[PBEsol ΔSCF on r²SCAN geometries] m-HfO2, F_i-F_i, charge -2, atom: O with 3 Hf at 2.06 to 2.12 Å, 1 F at 2.25 Å and 2 O at 2.46 to 2.67 Å, 2.3 Å from the defect (remark: such values missed their lab check): core-level O 1s binding-energy shift (relative to the same site in the perfect crystal) = -0.67 eV, core-level O 1s binding-energy shift (relative to the mean over O's sites in the perfect crystal) = -0.91 eV